BaCaGeSe4 (P21/m, No. 11)
functional: r²SCAN
r2SCAN gap without the coupling: 1.93 eV

LaCuGa3 (I-4m2, No. 119)
functional: r²SCAN
mean interband ε2 from 800 to 2500 nm: 28

AgAsS2 (P21, No. 4)
functional: HSE
calculated least direct gap: 1.96 eV
calculated band gap with spin-orbit coupling: 1.71 eV
expt.: AgAsS2 (phase not stated): smallest direct gap 2.14 eV (293 K, photoconductivity spectral maximum), band gap 1.95 eV

Sc7Pt2Te2 (Imm2, No. 44)
functional: r²SCAN
resistivity times mean free path along worst axis: 207 ×10⁻¹⁶ Ω m²
spin polarisation of current: 17 %

TlSr2CoO5 (Cmc21)
functional: r²SCAN+U shifted to the HSE06 gap
onset of direct absorption at 1 per μm: 2.98 eV
calculated onset above band gap: 0.37 eV
onset of direct absorption at 10 per μm: 3.21 eV
direct absorption at 589 nm: 0.00 per μm
efficiency of an ideal solar cell 0.5 μm thick by direct absorption: 4.5 %

Sr3Ag4Au4 (Immm, No. 71)
functional: r²SCAN
interband ε2 (0.5 eV): 60
interband ε2 (0.75 eV): 39
interband ε2 (1 eV): 26
interband ε2 (1.25 eV): 17
interband ε2 (1.5 eV): 13
interband ε2 (2 eV): 8.7

BaMg3Au2 (P6/mmm, No. 191)
functional: r²SCAN
remark: metallic, and in good metals electrons carry most of the heat
bulk over shear modulus: 2.26
longitudinal sound speed: 3.44 km/s
transverse sound speed: 1.81 km/s
mean sound speed: 2.03 km/s
Debye temperature: 208 K
minimum lattice thermal conductivity: 0.47 W/(m K)

Zr2TiPtN (P4/mmm, No. 123)
functional: r²SCAN
interband ε2 (3 eV): 11
interband ε2 (5 eV): 9.2

Cu3NbTe2S2 (Cmm2, No. 35)
functional: r²SCAN shifted to the HSE06 gap
refractive index at long wavelengths: 2.85
electronic permittivity: 8.11
refractive index at 589 nm: 3.30
birefringence at long wavelengths: 0.223
birefringence at 589 nm: 0.393
onset of direct absorption at 1 per μm: 2.39 eV

NbS2 (R-3m, No. 166)
functional: r²SCAN+rVV10
reflectance (450 nm): 19 %
reflectance (550 nm): 35 %
reflectance (633 nm): 46 %
reflectance (650 nm): 47 %

SrZn2N2 (P-3m1)
functional: r²SCAN shifted to the HSE06 gap
refractive index at long wavelengths: 2.55
electronic permittivity: 6.49
refractive index at 589 nm: 2.77
birefringence at long wavelengths: 0.016
birefringence at 589 nm: 0.081
onset of direct absorption at 1 per μm: 1.68 eV

åkermanite-type Ba2MnGe2O7
functional: r²SCAN+U
gap slope with pressure: 6.3 meV/GPa
calculated gap slope with log volume: -0.49 eV
calculated least direct gap slope with log volume: -0.42 eV
log moment slope with log volume: 0.02
hydrostatic bulk modulus: 78.2 GPa